formula; symmetry; case; theory; remark; calculated energy band gap [eV]
K2B2ZrO6; R-3m; -; hybrid DFT (HSE06); -; 5.35
In₂Ga₂S₃Se; #8; (100) biaxial strain, ε_∥ = +3%, ε_⊥ = 0; rVV10; doubtful: the gap is so narrow that the bands may be crossed or inverted; 0.13
CdI2-type VI2; P-3m1; -; GW (G₀W₀@r2SCAN); doubtful: the step to a band edge, which was taken from another method's bands, may not hold here; 3.00
Hf₂TiPt₉; #164; -; HISS; -; 0.00
NiAuPb2; P-3m1; -; N12-SX; -; 0.00
Sn3GeO8; P-4m2; +2% biaxial strain in the (110) plane; hybrid DFT (HSE06); -; 2.61
AgAlSnS₄; #82; -; r2SCAN+rVV10; -; 2.01
K₂SBr₆; #225; -; B3PW91; -; 2.63
Ca₂ZnNi₂; #71; +0.8% equibiaxial strain in (100); DFT (LDA); -; 0.00
H₅NCl₂; #44; -; HSE06+D3; -; 6.80
Zr3S3Se2Te; Cm; -; vdW-DF-cx; -; 0.00
Ta₅Sn; #65; -; hybrid DFT (HSE06); -; 0.00